monoclinic Al6 C5 Mn1 (P2/c) was studied in r²SCAN, where its largest atomic magnetic moment equals 4.12 μ_B, its magnetization equals 0.00 T and its E(lowest non-FM order) − E(FM) equals -71 meV per magnetic atom.
Within r2SCAN+rVV10, monoclinic Be2 Mg1 Se3 (Cc) (temperature: 300, grain: 20) is found to have a phonon thermal conductivity along the c axis at 300 K from r2SCAN Boltzmann transport calculations of 19.31 W/m-K.
Within r²SCAN, the (001) surface of RhGa3 (P42/mnm) is found to have a γ$_{surf}$ of 1.01 J/m^2.
cubic Co4 Ge4 Sr3 (I$\bar{4}$3m) was studied in r²SCAN, where its magnetization M equals 0.00 μB/atom.
Within PBEsol, tetragonal diniobium nitride (Nb$_2$N) (I4$_1$/amd) is found to have a magnetization M of 0.00 μB/atom.
Within linear response in PBEsol, InSnBi (R3m) is found to have an electron-phonon interaction constant λ of 1.30.
cubic Al1 Pt1 Si1 (F$\bar{4}$3m) was studied in r²SCAN, where its E$_f$ equals -0.80 eV atom⁻¹.
hexagonal B12 Mo1 Nb3 Zr2 (P6/mmm) (spin-orbit: if heavy) was studied in linear response in r2SCAN, where its electron-phonon interaction constant λ equals 0.83.